Simulation summary

* ScTaO$_4$ (scandium tantalate) in #36: PBEsol (remark: doubtful) hole mass (harmonic mean over directions) 1.408 m_e
* ordered GaP$_{0.6}$As$_{0.4}$ in #119: PBE hole mass (harmonic mean over directions) 0.147 m_e
* VTa$_3$N$_4$O$_4$ in #8, cell parameters taken from Ta$_3$NbN$_4$O$_4$: PBEsol (remark: doubtful) hole mass (harmonic mean over directions) 1.513 m_e
* RbAgIn2Br8 in P-1, at 2 GPa: r2SCAN (remark: doubtful) hole mass (harmonic mean over directions) 1.998 m_e